First-principles data

- Te1 Zn1, Al–Al defect pair (Al(Zn)–Al(Zn)), lowest-energy configuration for each charge state: DD-r2SCAN (remark: not checked against measurements) lowest eigenvalue of the elastic dipole tensor in charge state 0 (positive for lattice expansion) -0.1 eV, median of the three elastic dipole tensor eigenvalues for the defect with charge 0 (positive when the crystal tends to expand) 2.6 eV, largest eigenvalue of the defect force-dipole tensor at charge 0 (positive when the defect expands the lattice) 5.0 eV
- α-Al2O3 (R-3c), Hf on Al's site next to La on Al's site, in its lowest form at each charge: DD-r2SCAN (remark: the supercell may bias an open shell's anisotropy; not checked against measurements) lowest eigenvalue of the elastic dipole tensor in charge state -1, with the Fermi level at the VBM (positive for lattice expansion) 40.3 eV, intermediate principal value of the elastic dipole tensor (positive = expansive) for charge state -1, Fermi level at the VBM 62.0 eV, largest principal value of the elastic dipole tensor in charge state -1 with the Fermi level at the VBM (positive for lattice expansion) 72.1 eV
- Ga1 P1, Si–Si defect pair (Si(Ga)–Si(Ga)), lowest-energy configuration for each charge state: DD-r2SCAN (remark: the pair may not be bound; not checked against measurements) lowest eigenvalue of the elastic dipole tensor in charge state +2, with the Fermi level at the VBM (positive for lattice expansion) -2.9 eV, intermediate principal value of the elastic dipole tensor (positive = expansive) for charge state +2, Fermi level at the VBM -2.7 eV, largest principal value of the elastic dipole tensor in charge state +2 with the Fermi level at the VBM (positive for lattice expansion) -2.4 eV
- Al1 N1, Sc–C defect pair (Sc(Al)–C(N)), lowest-energy configuration for each charge state: HSE06 (remark: not checked against measurements) lowest eigenvalue of the elastic dipole tensor in charge state +3, with the Fermi level at the VBM (positive for lattice expansion) 10.2 eV, intermediate principal value of the elastic dipole tensor (positive = expansive) for charge state +3, Fermi level at the VBM 11.6 eV, largest principal value of the elastic dipole tensor in charge state +3 with the Fermi level at the VBM (positive for lattice expansion) 35.6 eV
- HfSiO4 (I41/amd), N on O's site next to a vacancy of O, in the lowest form on its migration path: HSE06 (remark: a rival form or path lies close; not checked against measurements) lowest eigenvalue of the elastic dipole tensor in charge state -1, with the Fermi level at the VBM (positive for lattice expansion) -3.4 eV, intermediate principal value of the elastic dipole tensor (positive = expansive) for charge state -1, Fermi level at the VBM 0.1 eV, largest principal value of the elastic dipole tensor in charge state -1 with the Fermi level at the VBM (positive for lattice expansion) 0.3 eV
- monoclinic HfO2 (P21/c), S on O's site next to interstitial F, in its lowest form at each charge: r²SCAN (remark: not checked against measurements) lowest eigenvalue of the elastic dipole tensor in charge state -1, with the Fermi level at the VBM (positive for lattice expansion) 5.8 eV, intermediate principal value of the elastic dipole tensor (positive = expansive) for charge state -1, Fermi level at the VBM 13.5 eV, largest principal value of the elastic dipole tensor in charge state -1 with the Fermi level at the VBM (positive for lattice expansion) 22.2 eV
- 4H-SiC, vanadium-on-Si substitution neighboring an Al-on-Si substitution, lowest-energy configuration for each charge state: DD-r2SCAN (remark: not checked against measurements) lowest eigenvalue of the elastic dipole tensor in charge state 0 (positive for lattice expansion) 4.6 eV, median of the three elastic dipole tensor eigenvalues for the defect with charge 0 (positive when the crystal tends to expand) 9.2 eV, largest eigenvalue of the defect force-dipole tensor at charge 0 (positive when the defect expands the lattice) 9.9 eV
- alpha-quartz GeO2 (P3121), S on O's site next to a vacancy of O, in the lowest form on its migration path: r²SCAN (remark: a rival form or path lies close; depends on the cell's size; not checked against measurements) lowest eigenvalue of the elastic dipole tensor in charge state +2, with the Fermi level at the VBM (positive for lattice expansion) -8.8 eV, intermediate principal value of the elastic dipole tensor (positive = expansive) for charge state +2, Fermi level at the VBM 2.5 eV, largest principal value of the elastic dipole tensor in charge state +2 with the Fermi level at the VBM (positive for lattice expansion) 8.5 eV
- monoclinic ZrO2 (P21/c), Cl on O's site next to interstitial F, in its lowest form at each charge: DD-r2SCAN (remark: the supercell may bias an open shell's anisotropy; not checked against measurements) lowest eigenvalue of the elastic dipole tensor in charge state -1, with the Fermi level at the VBM (positive for lattice expansion) 10.6 eV, intermediate principal value of the elastic dipole tensor (positive = expansive) for charge state -1, Fermi level at the VBM 14.0 eV, largest principal value of the elastic dipole tensor in charge state -1 with the Fermi level at the VBM (positive for lattice expansion) 18.3 eV
- tetragonal rutile SnO₂, Nb–N defect pair (Nb(Sn)–N(O)), lowest-energy configuration for each charge state: r²SCAN (remark: the pair may not be bound; the supercell may bias an open shell's anisotropy; not checked against measurements) lowest eigenvalue of the elastic dipole tensor in charge state +1, with the Fermi level at the VBM (positive for lattice expansion) -0.8 eV, intermediate principal value of the elastic dipole tensor (positive = expansive) for charge state +1, Fermi level at the VBM 1.5 eV, largest principal value of the elastic dipole tensor in charge state +1 with the Fermi level at the VBM (positive for lattice expansion) 2.3 eV
- sinoite (Si₂N₂O), F–F defect pair (F(O)–F(O)), lowest-energy configuration for each charge state: HSE06 (remark: the pair may not be bound; not checked against measurements) lowest eigenvalue of the elastic dipole tensor in charge state -2, with the Fermi level at the VBM (positive for lattice expansion) -20.9 eV, intermediate principal value of the elastic dipole tensor (positive = expansive) for charge state -2, Fermi level at the VBM -4.4 eV, largest principal value of the elastic dipole tensor in charge state -2 with the Fermi level at the VBM (positive for lattice expansion) 0.4 eV
- BN (F-43m), C on B's site next to O on N's site, in its lowest form at each charge: r²SCAN (remark: not checked against measurements) lowest eigenvalue of the elastic dipole tensor in charge state -1, with the Fermi level at the VBM (positive for lattice expansion) -0.8 eV, intermediate principal value of the elastic dipole tensor (positive = expansive) for charge state -1, Fermi level at the VBM 10.9 eV, largest principal value of the elastic dipole tensor in charge state -1 with the Fermi level at the VBM (positive for lattice expansion) 35.3 eV
- β-Ga₂O₃ (C2/m), S–Li defect pair (S(O)–Li(Ga)), lowest-energy configuration for each charge state: r²SCAN (remark: not checked against measurements) lowest eigenvalue of the elastic dipole tensor in charge state +2, with the Fermi level at the VBM (positive for lattice expansion) 5.1 eV, intermediate principal value of the elastic dipole tensor (positive = expansive) for charge state +2, Fermi level at the VBM 13.5 eV, largest principal value of the elastic dipole tensor in charge state +2 with the Fermi level at the VBM (positive for lattice expansion) 27.5 eV
- rhombohedral LaAlO₃, Si–Mg defect pair (Si(Al)–Mg(Al)), lowest-energy configuration for each charge state: r²SCAN (remark: rough, as the host's stress is far from linear; not checked against measurements) lowest eigenvalue of the elastic dipole tensor in charge state 0 (positive for lattice expansion) 2.2 eV, median of the three elastic dipole tensor eigenvalues for the defect with charge 0 (positive when the crystal tends to expand) 2.5 eV, largest eigenvalue of the defect force-dipole tensor at charge 0 (positive when the defect expands the lattice) 3.5 eV
- Si, F–Zn defect pair (Fᵢ–Zn(Si)), lowest-energy configuration for each charge state: HSE06 (remark: the spin is unsure) lowest eigenvalue of the elastic dipole tensor in charge state +1, with the Fermi level at the VBM (positive for lattice expansion) 6.2 eV, intermediate principal value of the elastic dipole tensor (positive = expansive) for charge state +1, Fermi level at the VBM 6.2 eV, largest principal value of the elastic dipole tensor in charge state +1 with the Fermi level at the VBM (positive for lattice expansion) 17.9 eV
- In1 P1, Sn–C defect pair (Sn(In)–C(P)), lowest-energy configuration for each charge state: HSE06 lowest eigenvalue of the elastic dipole tensor in charge state 0 (positive for lattice expansion) -10.6 eV, median of the three elastic dipole tensor eigenvalues for the defect with charge 0 (positive when the crystal tends to expand) -10.0 eV, largest eigenvalue of the defect force-dipole tensor at charge 0 (positive when the defect expands the lattice) -10.0 eV